First-principles data

According to PBEsol, Bi on W's site at the 1/2⟨111⟩ edge dislocation in W (Im-3m) (Burgers vector 1/2⟨111⟩, line along ⟨112⟩, glide plane (110), one defect per 7.7 Å of line) has a Bi nearest-neighbour distance at the dislocation core of 2.79 Å, a net charge of Bi at the dislocation core from Löwdin population analysis of -0.01 e, a distance of the lowest-energy site from the dislocation core centre of 1.8 Å and a percentage excess in Voronoi volume at its preferred site in the pristine core of 16.7 %.
At the r²SCAN level, an extra Bi atom in amorphous Al2O3 (charge +1, mean over cells' lowest sites) (remark: this method missed its lab check; a learned potential made the glass) shows a minimum interatomic distance to Bi of 2.24 Å.